Simulation summary

compound  symmetry  case  theory  remark  vertical emission energy for radiative hole capture at charge state -1 [eV]  optical ionization energy (vertical) for hole detrapping from charge 0 [eV]
anatase TiO2  I41/amd  Ni_Ti center, net spin 0 μB at charge 0 and 1 μB at charge -1  HSE06 hybrid DFT  the same atoms are lower as another defect; the host also self-traps holes; such energies were too low in their lab check  0.18  2.07